DFT results

MgGa2TeSe3 [P1] / r2SCAN+rVV10 and r2SCAN (remark: signs depend on the cell's orientation) / piezoelectric coefficient e11 -0.06 C/m² / piezoelectric coefficient e12 0.00 C/m² / piezoelectric coefficient e13 -0.03 C/m² / piezoelectric coefficient e14 0.09 C/m² / piezoelectric coefficient e15 0.01 C/m² / piezoelectric coefficient e16 -0.01 C/m²
Nb2P4O15 [P21] / r2SCAN (remark: signs depend on the cell's orientation) / piezoelectric coefficient e34 0.05 C/m² / piezoelectric coefficient e36 -0.04 C/m²
Ba2ZnGe2O7 [P-421m] / r2SCAN (remark: signs depend on the cell's orientation) / piezoelectric coefficient e14 0.14 C/m² / piezoelectric coefficient e36 -0.04 C/m²
BaCaMgAs2 [Cmc21] / r2SCAN+rVV10 and r2SCAN (remark: signs depend on the cell's orientation) / piezoelectric coefficient e15 0.09 C/m² / piezoelectric coefficient e24 0.23 C/m² / piezoelectric coefficient e31 -0.10 C/m² / piezoelectric coefficient e32 0.53 C/m² / piezoelectric coefficient e33 -0.60 C/m²
Sr2Ag2SeSF2 [P4mm] / r2SCAN (remark: signs depend on the cell's orientation) / piezoelectric coefficient e15 0.09 C/m² / piezoelectric coefficient e31 0.04 C/m² / piezoelectric coefficient e33 0.01 C/m²
As2Te2O9 [Cc] / r2SCAN (remark: signs depend on the cell's orientation) / piezoelectric coefficient e31 -0.01 C/m² / piezoelectric coefficient e32 -0.28 C/m² / piezoelectric coefficient e33 0.37 C/m² / piezoelectric coefficient e35 -0.17 C/m²
CuAl3Se5 [P1] / r2SCAN (remark: signs depend on the cell's orientation) / piezoelectric coefficient e11 -0.03 C/m² / piezoelectric coefficient e12 0.00 C/m² / piezoelectric coefficient e13 0.03 C/m² / piezoelectric coefficient e14 -0.05 C/m² / piezoelectric coefficient e15 -0.01 C/m² / piezoelectric coefficient e16 0.02 C/m²
HfZr3O8 [I-42m] / r2SCAN (remark: signs depend on the cell's orientation) / piezoelectric coefficient e14 0.84 C/m² / piezoelectric coefficient e36 0.19 C/m²
TaCoGe [F-43m] / r2SCAN (remark: signs depend on the cell's orientation) / piezoelectric coefficient e14 -0.25 C/m²
LaCuFeO4(O2) [P1] / r2SCAN+U and HSE06 (remark: signs depend on the cell's orientation) / piezoelectric coefficient e11 0.38 C/m² / piezoelectric coefficient e12 -0.05 C/m² / piezoelectric coefficient e13 -0.10 C/m² / piezoelectric coefficient e14 -0.06 C/m² / piezoelectric coefficient e15 -0.25 C/m² / piezoelectric coefficient e16 -0.18 C/m²
MoO2Br2 [Cc] / r2SCAN+rVV10 and r2SCAN (remark: signs depend on the cell's orientation) / piezoelectric coefficient e11 0.01 C/m² / piezoelectric coefficient e12 -0.07 C/m² / piezoelectric coefficient e13 0.47 C/m² / piezoelectric coefficient e15 -0.10 C/m² / piezoelectric coefficient e24 -0.05 C/m² / piezoelectric coefficient e26 0.01 C/m²
Ca2AgBiS4 [Fmm2] / r2SCAN (remark: signs depend on the cell's orientation) / piezoelectric coefficient e15 1.97 C/m² / piezoelectric coefficient e24 0.52 C/m² / piezoelectric coefficient e31 1.32 C/m² / piezoelectric coefficient e32 0.30 C/m² / piezoelectric coefficient e33 1.67 C/m²
Al2GeS [I-42d] / r2SCAN (remark: signs depend on the cell's orientation) / piezoelectric coefficient e14 0.21 C/m² / piezoelectric coefficient e36 0.13 C/m²
LaCoSeO6 [P312] / r2SCAN+U (remark: signs depend on the cell's orientation) / piezoelectric coefficient e14 -0.15 C/m² / piezoelectric coefficient e22 -0.26 C/m²
Rb2Se3 [Cmc21] / r2SCAN+rVV10 and r2SCAN (remark: signs depend on the cell's orientation) / piezoelectric coefficient e15 0.15 C/m² / piezoelectric coefficient e24 -0.04 C/m² / piezoelectric coefficient e31 0.27 C/m² / piezoelectric coefficient e32 0.04 C/m² / piezoelectric coefficient e33 0.13 C/m²
wurtzite ZnS [P63mc] / r2SCAN (remark: signs depend on the cell's orientation) / piezoelectric coefficient e15 -0.11 C/m² / piezoelectric coefficient e31 -0.15 C/m² / piezoelectric coefficient e33 0.17 C/m²
TiGeSe4 [Cmc21] / r2SCAN+rVV10 and r2SCAN (remark: signs depend on the cell's orientation) / piezoelectric coefficient e15 0.12 C/m² / piezoelectric coefficient e24 0.14 C/m² / piezoelectric coefficient e31 0.00 C/m² / piezoelectric coefficient e32 0.09 C/m² / piezoelectric coefficient e33 0.08 C/m²
Ag3MoO3F3 [R3] / r2SCAN (remark: signs depend on the cell's orientation) / piezoelectric coefficient e11 0.02 C/m² / piezoelectric coefficient e14 0.14 C/m² / piezoelectric coefficient e15 -0.19 C/m² / piezoelectric coefficient e22 -0.07 C/m² / piezoelectric coefficient e31 -0.29 C/m² / piezoelectric coefficient e33 0.19 C/m²
Cd5(BO3)3Cl [Cm] / r2SCAN (remark: signs depend on the cell's orientation) / piezoelectric coefficient e11 0.45 C/m² / piezoelectric coefficient e12 0.67 C/m² / piezoelectric coefficient e13 -0.08 C/m² / piezoelectric coefficient e15 -0.05 C/m² / piezoelectric coefficient e24 0.15 C/m² / piezoelectric coefficient e26 0.32 C/m²
Cd3Se2S [Cc] / r2SCAN+rVV10 and r2SCAN (remark: signs depend on the cell's orientation) / piezoelectric coefficient e11 0.21 C/m² / piezoelectric coefficient e12 -0.21 C/m² / piezoelectric coefficient e13 -0.01 C/m² / piezoelectric coefficient e15 0.15 C/m² / piezoelectric coefficient e24 0.15 C/m² / piezoelectric coefficient e26 -0.21 C/m²
TiRuIrAl [F-43m] / r2SCAN (remark: signs depend on the cell's orientation) / piezoelectric coefficient e14 -0.47 C/m²
Cu2Ga2Te3S [C2] / r2SCAN+rVV10 and r2SCAN (remark: signs depend on the cell's orientation) / piezoelectric coefficient e14 -0.08 C/m² / piezoelectric coefficient e16 0.08 C/m² / piezoelectric coefficient e21 0.14 C/m² / piezoelectric coefficient e22 0.05 C/m² / piezoelectric coefficient e23 0.02 C/m² / piezoelectric coefficient e25 -0.08 C/m²
Cs3BiO3 [P213] / r2SCAN+rVV10 and r2SCAN (remark: signs depend on the cell's orientation) / piezoelectric coefficient e14 0.08 C/m²
GeO [P212121] / r2SCAN (remark: signs depend on the cell's orientation) / piezoelectric coefficient e14 -0.15 C/m² / piezoelectric coefficient e25 -0.48 C/m² / piezoelectric coefficient e36 -0.09 C/m²
BaMg2Al2N4 [Cm] / r2SCAN (remark: signs depend on the cell's orientation) / piezoelectric coefficient e31 -0.14 C/m² / piezoelectric coefficient e32 -0.04 C/m² / piezoelectric coefficient e33 -0.02 C/m² / piezoelectric coefficient e35 -0.15 C/m²
YBi2MnO6 [P1] / r2SCAN+U and HSE06 (remark: signs depend on the cell's orientation) / piezoelectric coefficient e21 1.31 C/m² / piezoelectric coefficient e22 1.65 C/m² / piezoelectric coefficient e23 0.29 C/m² / piezoelectric coefficient e24 -0.06 C/m² / piezoelectric coefficient e25 0.18 C/m² / piezoelectric coefficient e26 -0.73 C/m²
Sn2O(SO4) [P-421c] / r2SCAN (remark: signs depend on the cell's orientation) / piezoelectric coefficient e14 -0.15 C/m² / piezoelectric coefficient e36 0.09 C/m²
ZrRhSb [F-43m] / r2SCAN (remark: signs depend on the cell's orientation) / piezoelectric coefficient e14 -0.32 C/m²
CuCo4GaS8 [F-43m] / r2SCAN (remark: signs depend on the cell's orientation) / piezoelectric coefficient e14 0.08 C/m²
CaCO3 [P321] / r2SCAN (remark: signs depend on the cell's orientation) / piezoelectric coefficient e11 0.10 C/m² / piezoelectric coefficient e14 -0.25 C/m²
ZrTiO4 [P1] / r2SCAN (remark: signs depend on the cell's orientation) / piezoelectric coefficient e21 -0.54 C/m² / piezoelectric coefficient e22 -0.46 C/m² / piezoelectric coefficient e23 -0.13 C/m² / piezoelectric coefficient e24 -0.23 C/m² / piezoelectric coefficient e25 -0.07 C/m² / piezoelectric coefficient e26 -0.04 C/m²
BaNb2N4 [Cc] / r2SCAN (remark: signs depend on the cell's orientation) / piezoelectric coefficient e11 0.36 C/m² / piezoelectric coefficient e12 -0.76 C/m² / piezoelectric coefficient e13 -0.24 C/m² / piezoelectric coefficient e15 -0.09 C/m² / piezoelectric coefficient e24 -0.40 C/m² / piezoelectric coefficient e26 -0.73 C/m²